Calculated properties

## MgCd3Se4(110) surface (space group P-43m), outermost layer Cd2Se2, subsurface MgCdSe2, from the bulk band edges
HSE06 results
CBM depth below vacuum: 4.50 eV

## WTeO6(01-12) surface (space group R-3), outermost layer half a plane of O, subsurface 2 O and WTe, from the bulk band edges
HSE06 results
CBM depth below vacuum: 6.03 eV

## HgAs2(0001) surface (space group P-3m1), outermost layer As, subsurface As, from the bulk band edges
r2SCAN+rVV10 results
CBM depth below vacuum: 4.44 eV

## Ag4SiO4(110) surface (space group P42/n), outermost layer Ag, subsurface O, from the bulk band edges
r²SCAN results
CBM depth below vacuum: 3.78 eV

## olivine-type NaHoGeO4(110) surface, outermost layer 2 O, subsurface GeO2, from the bulk band edges
HSE06 results
remark: 4f levels left out
CBM depth below vacuum: 2.18 eV

## Mg2InPN4(110) surface (space group Pmn21), outermost layer In, subsurface N, from the bulk band edges
HSE06 results
CBM depth below vacuum: 1.69 eV

## C18H20N4NiO6(001) surface (space group P-1), outermost layer H, subsurface H, C, H, N, 2 C, CH, 2 C and N, from the bulk band edges
HSE06 results
CBM depth below vacuum: -0.22 eV

## DyTaO4(11-1) surface (space group P2/c), outermost layer O, subsurface 2 O, from the bulk band edges
HSE06 results
remark: 4f levels left out
CBM depth below vacuum: 2.59 eV